Computed values

Within ωB97X-D3(BJ), gaseous SnCl2(NEtMe) (name: dichloro(ethylmethylamido)tin) is found to have a highest Hirshfeld spin population among the chlorine atoms of 0.03 and a spin population on the NMeEt fragment from Hirshfeld analysis of 0.96.